Simulation summary

Task: estimate the r²SCAN molecular dynamics result for the recoil ejection of H from the surface of a-Si₃N₄ with F and NH (rearranged structure) (outward normal impulse on an outermost hydrogen atom bound to 1 surface nitrogen atom, recoil energy 5.804 eV, one trajectory in a 1.16 nm² simulation cell at 0 K) (remark: a learned potential made the glass).
Answer: attractive force drawing H back to the surface after 1.71 fs 5.27 eV/Å, attractive force drawing H back to the surface after 4 fs 4.49 eV/Å, attractive force drawing H back to the surface after 9.06 fs 0.34 eV/Å, attractive force drawing H back to the surface after 15.49 fs -0.02 eV/Å and attractive force drawing H back to the surface after 22.61 fs 0.01 eV/Å

Task: estimate the r²SCAN ΔSCF on r²SCAN+rVV10 geometries result for a C atom (bonded to 3 H and C; one of 2 alike) of intact adsorbed iPrOH on a-InGaZnO₄ with OH coverage of 6.9 nm⁻² (0.86 nm⁻² coverage) (remark: not checked against measurements; one small patch, and a learned potential made the glass; the surface is metastable, as it has a lower form).
Answer: core-level C 1s binding-energy shift (relative to C bonded to 3 H and C in gaseous iPrOH) -0.40 eV, initial-state part of the C 1s shift (relative to C bonded to 3 H and C in gaseous iPrOH) 0.73 eV and final-state (screening) part of the C 1s shift (relative to C bonded to 3 H and C in gaseous iPrOH) -1.13 eV

Task: estimate the r²SCAN+rVV10 result for the reaction PH3(g) → PH2* + H* (dissociative adsorption) at the two atoms of one dimer (bare Si and bare Si) on uncovered Si₀.₅Ge₀.₅(001) growth surface with 2×1 surface symmetry (surface supercell of 2.46 nm²) (remark: not checked against measurements; one random arrangement of the alloy).
Answer: adsorption energy before reaction (negative if bound) -1.37 eV and energy of the product relative to the separated reactants -2.32 eV

Task: estimate the PBE0-D3(BJ)//ωB97X-D3(BJ) result for the gas-phase dissociative ionization e⁻ + W(iPr)F5 → WF5 + iPr⁺ + 2 e⁻ (remark: not checked against measurements).
Answer: 0 K thermochemical limit for the reaction 9.18 eV

Task: estimate the DD-RSH-CAM result for interstitial Si in HfO2 (P42/nmc) (remark: this charge state isn't settled).
Answer: shortest Si–O separation, defect charge +4 1.71 Å and shortest Si–O separation, defect charge -2 1.78 Å

Task: estimate the transition-state theory on HSE06-D3(BJ)//r²SCAN+rVV10 result for the reaction Mo(cht)(CO)3 → Mo(cht)(CO)2* + CO (Mo(cht)(CO)3 = tricarbonyl(cycloheptatriene)molybdenum) on amorphous SiO₂ with 4.1×10¹⁴ OH/cm² (supercell area 1.45 nm², p_gas = 10 Pa) (remark: not checked against measurements; one patch of a glass that a learned potential made; the slab has a lower form).
Answer: log10 k in s⁻¹ for the product desorption step at 250 °C 13.0

Task: estimate the harmonic transition-state theory on r²SCAN+rVV10//rev-vdW-DF2 result for the surface reaction Al(CH₃)₂(ads) + MoOCl₃(ads) → Al(CH₃)₂Cl(ads) + MoOCl₂(ads) on Mo(110) (remark: the same calculation in rev-vdW-DF2 missed its lab check on barriers; further bonds break past the saddle).
Answer: log10 k_fwd (s⁻¹ per site, unit coverages) at 200 °C 10.2, log10 k_fwd (s⁻¹ per site, unit coverages) at 300 °C 10.6, log10 k_fwd (s⁻¹ per site, unit coverages) at 400 °C 10.8 and 300 °C reverse rate constant per site at unit coverages, log10(k/s⁻¹) 12.2

Task: estimate the optB88-vdW//rev-vdW-DF2 result for a (1 1 1)-oriented surface of nickel monosilicide (Pnma, #62) (outer planes as cut: Ni/Si/Ni/Si at depths of 0.0/0.7/1.0/1.1 Å, axes: 5.2 × 3.4 × 5.6 Å) (remark: not checked against measurements).
Answer: surface formation energy 1.7 J/m2

Task: estimate the r²SCAN result for a Naᵢ center in α-quartz germanium oxide (P3₁21, #152) (remark: a lower state may be missing).
Answer: number of unpaired electrons (q = +1) 0.0 and number of unpaired electrons (q = 0) 1

Q: What does rev-vdW-DF2//r²SCAN+rVV10 give for the ligand transfer O* + CCl4 → O-CCl3* + Cl*, which hands Cl to a top Al atom (originally bonded to 3 O) on adsorbate-free amorphous Al₂O₃ (cell area 1.11 nm²) (remark: not checked against measurements; one patch of a glass that a learned potential made)?
A: The ΔE‡ relative to the adsorbed state is 0.46 eV, the ETS relative to the separated reactants is -0.12 eV, the transition-state energy relative to the final state, ETS − EFS is 2.07 eV and the effective barrier, defined as the largest rise from any state to a later state is 0.46 eV.

Q: What does PBEsol give for Au/Pt(111) (single adatom) (remark: the same calculation in r2SCAN+rVV10 missed its lab check on metal adatoms)?
A: The Ead, free-atom reference (negative for exothermic adsorption) is -3.222 eV.

Q: What does LAK with a full core hole on r²SCAN geometries give for an O atom (neighbours Zn at 1.96 Å (which has 4 O), Zn at 1.99 Å (5 O), Zn at 2.07 Å (4 O), In at 2.18 Å (5 O)) in amorphous mixed oxide of indium, gallium and zinc in the atomic proportions 5:1:6 (non-defective cell, melt-quench realization 4, spectrum broadened by 1 eV, photon energies calibrated using the experimental ZnO peak) (remark: not checked against measurements; a learned potential made the glass)?
A: The O K-edge XANES peak height (absolute cross section, peak 1 of 4) is 0.94 Mb, the O K-edge XANES peak height (absolute cross section, 2nd of 4 peaks) is 1.00 Mb, the absolute height of the 3rd of 4 oxygen K-edge absorption peaks is 0.49 Mb and the oxygen K-edge X-ray absorption cross section at peak 4 of 4 is 0.51 Mb.

Task: estimate the transition-state theory on RPBE//r²SCAN+rVV10 result for the etch step (*Ge)3GeH + H2O(g) → (*Ge)2GeH(OH) + *GeH (H2O breaking the Ge-Ge back bond) on Ge(111) with a single hydrogen atom chemisorbed on each first-layer germanium atom (in-plane cell area of 1.25 nm²) (remark: r2SCAN+rVV10 missed its lab check on barriers).
Answer: decadic logarithm of the barrier-crossing frequency per vacant site in s⁻¹ from the gas at 1 Torr and 25 °C -35.0, decadic logarithm of the barrier-crossing frequency per vacant site in s⁻¹ from the gas at 1 Torr and 250 °C -18.9 and decadic logarithm of the barrier-crossing frequency per vacant site in s⁻¹ from the gas at 1 Torr and 600 °C -10.1

Q: What does LDA give for rock salt GaN with Zn on 16.7% of the cation sites and Hf on 16.7% of the cation sites (stress-free, one quasi-random Ga32Zn8Hf8N48 cell) (remark: not checked against measurements)?
A: The a-axis length is 4.269 Å.

Q: What does ωB97X-D3(BJ) give for the product complex of the gas-phase ligand exchange Ir(acac)(CO)2 + AlH(CH3)2 → IrH(CO)2 + Al(acac)(CH3)2 (singlet; acac: acetylacetonate)?
A: The r(Al–O) for the bond made in the reaction is 1.87 Å and the Al–O Mayer BO (bond made in the reaction) is 1.27.

Q: What does PBEsol on r²SCAN geometries give for dissolved Al in RuTi (Pm-3m) (rich limits set by the pure elements or spontaneous vacancies, ignoring other compounds) (remark: the same calculation in r2SCAN missed its lab check; this route is in doubt)?
A: The Ru-rich equilibrium activation enthalpy of diffusion via V_Ru, with its most stable site as the zero of energy is 9.71 eV, the Ru-rich equilibrium activation enthalpy of diffusion via V_Ti, with its most stable site as the zero of energy is 5.07 eV, the Ti-rich equilibrium activation enthalpy of diffusion via V_Ru, with its most stable site as the zero of energy is 5.38 eV and the Ti-rich equilibrium activation enthalpy of diffusion via V_Ti, with its most stable site as the zero of energy is 6.78 eV.

Task: estimate the harmonic transition-state theory on r²SCAN+rVV10//rev-vdW-DF2 result for the reaction AlH2* + CuI* → AlH2I* + Cu* on Cu(111) (remark: the same calculation in rev-vdW-DF2 missed its lab check on barriers; close to its periodic image, so may depend on the cell's size; a lower minimum than the products' lies just after the saddle).
Answer: 300 °C reverse rate constant per site at unit coverages, log10(k/s⁻¹) 13.1

Task: estimate the r²SCAN result for polar orthorhombic (Pca21) Hf0.5Zr0.5O2 with Mg on 3.12% of the cation sites and compensating vacancies on 1.56% of the O sites ((111) film at +1% biaxial strain, one quasi-random Zr16Hf15MgO63 cell, single domain, axis 1 the long one and 3 along the polarization as counted from fluorite) (remark: not checked against measurements).
Answer: C11 306 GPa, C22 378 GPa, C33 382 GPa, C23 119 GPa, C13 85 GPa and C12 111 GPa

Q: What does rev-vdW-DF2 give for Al(C₂H₅)(acac)* decomposition to Al(C₂H₅)* and acac* over Al/Ir-terminated IrAl(110) (acac: acetylacetonate) (remark: this method missed its lab check; the saddle has no imaginary mode on a rigid slab; the surface itself rearranges; a much lower path may exist)?
A: The energy barrier for the surface reaction from the adsorbed initial state is 1.38 eV.

Task: estimate the RPBE//rev-vdW-DF2 result for CF₃C(O)O_ads on ruthenium (0001) (remark: the same calculation in rev-vdW-DF2 missed its lab check).
Answer: E_form using H₂O, CH₄, HF and H₂ gases as references 4.73 eV

Q: What does HSE06 (partly with r²SCAN force constants) + T-matrix and Boltzmann transport give for an Ir(Si) center in 4H-silicon carbide (polytype 4H, site Si_h, q = +1, N_def = 1E20 cm^-3, T = 300 K, BTE-RTA, carrier scattering excluded) (remark: the same calculation in r2SCAN missed its lab check on dopants that give free carriers; the defect's scattering is probably a little low; from a small supercell, whose images affect the defect strongly)?
A: The upper cutoff frequency for 50% of the cumulative phonon thermal conductivity is 6.2 THz and the phonon mean free path ℓ at which the normalised accumulated κ is 50% is 95 nm.

Task: estimate the r²SCAN+rVV10 result for bis(ethylcyclopentadienyl)ruthenium adsorbed on a full inhibitor layer of (dimethylamino)trimethylsilane (bound by SiMe3(NMe2) + H* → SiC3H9* + C2H7N; 3.9 per nm²), less one molecule per cell, on amorphous Ta₂O₅ with 4.7×10¹⁴ OH/cm² (supercell area of 1.27 nm²) (remark: crowded by its periodic images; one patch of a glass that a learned potential made; the slab has a lower form).
Answer: shortest H···H distance between the molecule and an inhibitor 2.13 Å, height of the precursor Ru atom above the topmost heavy atom of the undisturbed layer 2.5 Å and net Bader charge of the adsorbed molecule -0.01 e

Q: What does HSE06 on r²SCAN geometries give for an O atom (bonded to 1 In and 2 Ga; 2.89 Å from the defect) at interstitial H (charge +1; as a hydroxyl; nearest metals Ga at 2.4 Å, In at 2.7 Å, In at 2.8 Å, Ga at 2.9 Å and Zn at 3.0 Å) in amorphous mixed oxide of indium, gallium and zinc in the atomic proportions 2:1:1 (remark: such values missed their lab check; a learned potential made the glass)?
A: The C_Q (e²qQ/h) of ¹⁷O is 4.54 MHz.

Q: What does HSE06 give for polar orthorhombic (Pca21) ZrO2 with Ce on 25% of the cation sites (stress-free, one quasi-random Zr24Ce8O64 cell) (remark: the polar phase is strongly distorted)?
A: The average low-frequency dielectric constant at constant strain is 33.3, the long-axis (a) static dielectric constant, strain-clamped is 24.3, the clamped static relative permittivity along b is 31.7 and the εc at fixed strain (static, polar axis) is 43.8.

Task: estimate the HSE06 result for I_S defect in a free-standing 2H-MoS₂ monolayer (remark: a lower bound, as the guest's own compounds aren't counted; not checked against measurements).
Answer: zero-charge defect formation energy, molybdenum-rich growth conditions, solid I as reference phase 0.87 eV and zero-charge defect formation energy, sulfur-rich growth conditions, solid I as reference phase 2.33 eV

Q: What does r²SCAN give for an O atom (bonded to 1 In and 3 Zn; 3.87 Å from the defect) at interstitial H (charge -1; as H on metal; nearest metals In at 1.8 Å, Zn at 1.9 Å, In at 2.5 Å, In at 2.8 Å and Zn at 2.8 Å) in amorphous In-Zn oxide (In:Zn = 1:1) (remark: such values missed their lab check; a learned potential made the glass; usually not the lowest form at this charge)?
A: The C_Q (e²qQ/h) of ¹⁷O is -1.40 MHz and the asymmetry parameter η of the electric field gradient tensor is 0.55.

Task: estimate the r²SCAN result for ordered C-for-Si substitution (1 per 16 Si sites) in silicon (Fd3̄m, #227) (Si₁₅C (F4̄3m), uncharged cell, stretched in the [111] direction with all other strains free to relax) (remark: the structure may change to another form before the highest stress).
Answer: transverse strain perpendicular to the loading direction and to [11̄0] at 10.6% tensile strain -1.4 %, transverse strain perpendicular to the loading direction and to [11̄0] at 11.2% tensile strain -1.4 %, transverse strain perpendicular to the loading direction and to [11̄0] at 12.5% tensile strain -1.6 %, transverse strain perpendicular to the loading direction and to [11̄0] at 15% tensile strain -1.6 %, transverse strain perpendicular to the loading direction and to [11̄0] at 17.5% tensile strain -1.7 % and transverse strain perpendicular to the loading direction and to [11̄0] at 18.8% tensile strain -1.7 %

Task: estimate the B3LYP-D4/C-PCM with no outer waters result for [Fe(OH)₃(H₂O)₃](aq) (distorted octahedral, sextet).
Answer: bond distance between iron and the hydroxyl oxygen 1.911 Å and Fe–O distance to the aqua ligand 2.269 Å

Task: estimate the r²SCAN+rVV10 result for a vacuum-separated Hf₀.₅Zr₀.₅O₂ (001) slab containing 6 cation planes and constructed from the non-centrosymmetric orthorhombic structure (space group Pca2_1) (polar axis along [001], Hf and Zr ordered in alternate layers, 1×2 supercell, F⁻ adsorbates (positive face) paired with substitutional F_O (negative face), 1 of each per 53 Å²) (remark: not checked against measurements).
Answer: mean d(M–F_2c) at the P⁺ surface 2.13 Å, average Bader charge of 2-fold coordinated F on the positive polar surface -0.75 e, mean d(M–O_2c) at the P⁺ surface 1.97 Å, average Bader charge of 2-fold coordinated O on the positive polar surface -1.23 e, mean d(M–O_3c) at the P⁺ surface 2.13 Å and average Bader charge of 3-fold coordinated O on the positive polar surface -1.35 e

Task: estimate the ωB97X-D3(BJ) result for the gas-phase reaction Si(CH3)3(N(CH3)2) + Si(OH)(OSiH3)3 → Si(OH)(CH3)3 + Si(OSiH3)3(N(CH3)2) (second reactant: a molecular model of a lone silanol; surface modeled: silica).
Answer: d(Si-N) for the reacting bond of reactant 1 1.74 Å, Mayer bond order of the first reactant's reacting silicon–nitrogen bond 1.07, atomic charge of Si in the first reactant from Hirshfeld population analysis 0.41 e, length of the reacting Si–O bond in the second reactant 1.63 Å, Mayer bond order of the reacting Si-O bond in the second reactant 1.34 and net atomic charge of the reacting Si in reactant 2 by Hirshfeld partitioning 0.61 e

Task: estimate the RPBE//rev-vdW-DF2 result for CH₃OH(ads) → CH₃(ads) + OH(ads) on mixed-terminated (Al/Ni) NiAl(110) (remark: a structure isn't fully relaxed).
Answer: energy barrier for the surface reaction from the adsorbed initial state 1.39 eV and TS energy vs. gas-phase reactant 1.19 eV

Task: estimate the r²SCAN result for interstitial N in Ni3Si (Pm-3m) (remark: not checked against measurements).
Answer: formation energy relative to the most stable N site in the extreme Ni-rich limit, where a native defect has zero formation energy 0.00 eV, formation energy relative to the most stable N site in the extreme Si-rich limit, where a native defect has zero formation energy 0.00 eV and relative formation energy of N (most stable site = 0) at chemical potentials midway between the two limits 0.00 eV